DFT results

YTiO3 in Pm-3m by r2SCAN => electronic DOS in a window of about ±0.2 eV centered on the Fermi energy 0.380 states/eV per atom
PtSe2Te2W in P2/m by PW91 => electronic DOS in a window of about ±0.2 eV centered on the Fermi energy 0.600 states/eV per atom
Cd2PSbTe6 in Cm by MS2 => electronic DOS in a window of about ±0.2 eV centered on the Fermi energy 0.352 states/eV per atom
SrPtBi in P-6m2, at 2 GPa by PBEsol => electronic DOS in a window of about ±0.2 eV centered on the Fermi energy 0.386 states/eV per atom, average v_F 6.371 10⁵ m/s
AsGaPt6 in P4/mmm by r2SCAN => electronic DOS in a window of about ±0.2 eV centered on the Fermi energy 0.648 states/eV per atom
beta-tin Ge in I41/amd by rev-vdW-DF2 => electronic DOS in a window of about ±0.2 eV centered on the Fermi energy 0.431 states/eV per atom, average v_F 12.64 10⁵ m/s
HfVN2 in Imm2 by r2SCAN => electronic DOS in a window of about ±0.2 eV centered on the Fermi energy 0.166 states/eV per atom, average v_F 1.843 10⁵ m/s, spin polarization P close to the Fermi level -65.33 %, max. atomic spin moment m_s 0.662 Bohr magnetons
InAlSb2 in Cm, -0.5% biaxial strain in the (100) plane by r2SCAN => electronic DOS in a window of about ±0.2 eV centered on the Fermi energy 0.402 states/eV per atom
monoclinic tantalum ditelluride in C2/m, -1% biaxial strain parallel to (001) by r2SCAN+D3(BJ) => electronic DOS in a window of about ±0.2 eV centered on the Fermi energy 0.343 states/eV per atom, energy relative to the unstrained structure 1.693 meV per atom, average in-plane normal stress (+ tensile, − compressive) -1.046 GPa
Bi2GaSbTe6 in Cm, -0.75% biaxial strain parallel to (100) by LDA (remark: doubtful) => electronic DOS in a window of about ±0.2 eV centered on the Fermi energy 0.154 states/eV per atom
Ga3InN3Sb in P3m1 by rev-vdW-DF2 => electronic DOS in a window of about ±0.2 eV centered on the Fermi energy 0.133 states/eV per atom
BiGa3Hg3Li in P4mm by WC => electronic DOS in a window of about ±0.2 eV centered on the Fermi energy 0.348 states/eV per atom
Cu2Sb2Se5, 2D sheet by WC => electronic DOS in a window of about ±0.2 eV centered on the Fermi energy 0.627 states/eV per atom
CN2NbTa2 in P3m1 by PBE => electronic DOS in a window of about ±0.2 eV centered on the Fermi energy 0.410 states/eV per atom, ħω_p (directional average) 3.869 eV, Drude plasma frequency for light polarized in the basal plane 4.635 eV, intraband plasma frequency ω_p (E ∥ c) 1.389 eV, orientation-averaged ρλ product 14.18 10⁻¹⁶ Ω m², basal-plane ρλ 9.901 10⁻¹⁶ Ω m²
Ni3GaN in Pm-3m by AM05 => electronic DOS in a window of about ±0.2 eV centered on the Fermi energy 0.390 states/eV per atom
C5MoNb2Zr2 in R-3m, +3% biaxial strain parallel to (11-20) by r2SCAN => electronic DOS in a window of about ±0.2 eV centered on the Fermi energy 0.350 states/eV per atom, energy relative to the unstrained structure 35.89 meV per atom, average in-plane normal stress (+ tensile, − compressive) 15.88 GPa